## wurtzite ZnO (space group P63mc), Ag on Zn's site next to Sn on Zn's site, charge +1, atom: Ag with 4 O at 2.19 to 2.53 Å, part of the defect
r2SCAN ΔSCF results
remark: such values missed their lab check, which had only other elements
core-level Ag 3d binding-energy shift (relative to Ag on Zn's site at charge -1): 1.02 eV
initial-state part of the Ag 3d shift (relative to Ag on Zn's site at charge -1): 1.13 eV
final-state (screening) part of the Ag 3d shift (relative to Ag on Zn's site at charge -1): -0.11 eV

## zincblende ZnS, vacancy–silver complex (VZn–AgZn), charge -1, atom: Ag with 4 S at 2.46 to 3.08 Å, part of the defect
r2SCAN ΔSCF results
remark: such values missed their lab check, which had only other elements
core-level Ag 3d binding-energy shift (relative to Ag on Zn's site at charge -1): 0.47 eV
initial-state part of the Ag 3d shift (relative to Ag on Zn's site at charge -1): 0.36 eV
final-state (screening) part of the Ag 3d shift (relative to Ag on Zn's site at charge -1): 0.11 eV

## cubic CdTe, chlorine–silver complex (ClTe–AgCd), charge 0, atom: Ag with 3 Te at 2.71 Å, part of the defect
HSE06 ΔSCF on r2SCAN geometries results
remark: such values missed their lab check, which had only other elements
core-level Ag 3d binding-energy shift (relative to Ag on Cd's site at charge -1): 0.57 eV